First-principles data

| formula | case | method | remark | log10 of an upper bound on the rate constant in s⁻¹ (300 °C, in 100 Pa of N2) |
|---|---|---|---|---|
| gas-phase reaction MoCl3 → MoCl2 + Cl | - | a collision-limit estimate on ωB97M(2)//PBE0-D3(BJ) with Lindemann falloff | not checked against measurements | -21.5 |
| gas-phase reaction Zn(C2H5)(hfac) → Zn(C2H5) + hfac | hfac: hexafluoroacetylacetonate | a collision-limit estimate on ωB97M-V//PBE0-D3(BJ) with Lindemann falloff | not checked against measurements | -18.6 |
| gas-phase reaction Ta(CH3O)5 → Ta(CH3O)4 + CH3O | - | a collision-limit estimate on ωB97M(2)//PBE0-D3(BJ) with Lindemann falloff | not checked against measurements | -19.9 |
| the gas-phase reaction SiF3CH3 → CH3 + SiF3 | - | a collision-limit estimate on CCSD(T)//PBE0-D3(BJ) with Lindemann falloff | not checked against measurements | -20.3 |